Crystal & Space group & Case & Functional & Result \\
\hline
Ta5NbN6 & Cm & neutral Ta vacancy (site 4 of 4), 24-atom cell & DFT-PBEsol & average outward movement of the atoms coordinating the defect site 0.107 Å; largest host-atom relaxation distance 0.163 Å \\
monoclinic GePtS$_{2}$Se$_{2}$ & P2/m & free-standing 2D crystal, layer number N = 1 & DFT (LDA) & calculated band-gap energy 1.02 eV \\